Computed values

Compound; Space group; Case; Functional; Remark; Calculated band gap (at a rigid opening of 2.2 Å) [eV]
Si; Fd-3m; cleavage through a sheet of Ga on Si sites in the (111) plane, 1.95 Ga per nm² or 1 per 4 primitive cells of the plane, neutral cell, cut between atomic planes 2.36 Å apart; r²SCAN; on a k-mesh that may miss the band edges; 0.00